Computed values

Formula, Symmetry, System, Functional, Remark, Oxygen-17 quadrupole coupling constant (QCC) [MHz]
indium gallium zinc oxide (InGaZnO4), No. 10, "cobalt-for-gallium substitution, Ga and Zn ordered in rows, charge 0, spin 2, about Cs symmetry, nucleus: O with 1 Ga at 1.88 Å, 2 Zn at 1.97 Å and 1 Co at 2.16 Å, 2.16 Å from the atom with the most spin", PBEsol on HSE06 geometries, "the sign means little, as η is near 1", -2.20